Calculated properties

Ni5Ge, (100) slab, about 11 Å thick, with Co for the outermost Ni
functional: HISS
calculated E_gap: 0.00 eV

ordered In0.25Al0.75P0.5As0.5 in Amm2, no. 38
functional: DSH
calculated E_gap: 1.73 eV